Computed values

thermal CoSi₂ ALD on CoSi₂(110) (Co/Si termination) with the amidinate precursor Co(Me-amd)2 dosed before the co-reactant Si₃H₈, doses: 10 Pa for 2 s then 100 Pa for 10 s, with 5 s purges, Me-amd: N,N'-dimethylacetamidinate by a mean-field microkinetic model on rev-vdW-DF2 (worse than guessing on published processes) (remark: this model missed its lab check; the model has no sink for the precursor's carbon, so any that stays limits growth; no growth of CoSi2, with solid C favoured; that may be false, as this functional puts deposition too far uphill) → net Co growth per cycle (100 °C) 0.019 atoms/nm², net Si growth per cycle (100 °C) 0.038 atoms/nm², net Co growth per cycle (200 °C) 0.00 atoms/nm², net Si growth per cycle (200 °C) 0.00 atoms/nm², net Co growth per cycle (400 °C) 0.00 atoms/nm², net Si growth per cycle (400 °C) 0.00 atoms/nm²
thermal ALD of CoSi on Co/Si-terminated CoSi(100) from CoCp2, then SiH2I2, doses: 10 Pa for 2 s then 100 Pa for 10 s, with 5 s purges by a mean-field microkinetic model on rev-vdW-DF2 (worse than guessing on published processes) (remark: this model missed its lab check; growth from the precursor alone may be false; the model has no sink for the precursor's carbon, so any that stays limits growth; some by-products' volatility is assumed; no growth of CoSi, with solid SiC favoured; that may be false, as this functional puts deposition too far uphill) → net Co growth per cycle (100 °C) 0.00 atoms/nm², net Si growth per cycle (100 °C) 0.00 atoms/nm², net Co growth per cycle (200 °C) 0.00 atoms/nm², net Si growth per cycle (200 °C) 0.00 atoms/nm², net Co growth per cycle (300 °C) 0.042 atoms/nm², net Si growth per cycle (300 °C) 0.084 atoms/nm²
Co growth on Co(0001) by thermal ALD with sequential exposures to CoCl₂ and AlH₃(N(CH₃)₃), doses: 10 Pa for 2 s then 100 Pa for 10 s, with 5 s purges by a mean-field microkinetic model on rev-vdW-DF2 (worse than guessing on published processes) (remark: this model missed its lab check; growth may be false or begin too cold, as the functionals may put it too far downhill; some by-products' volatility is assumed; saturation is unsure, as dense layers rebuild the surface; no growth of Co, with solid C favoured; the co-reactant alone keeps depositing its own metal; growth may be false, as a reactant would probably just condense; a gap in growth may be false, as a full layer can jam in the model) → net Co growth per cycle (100 °C) 0.00 atoms/nm²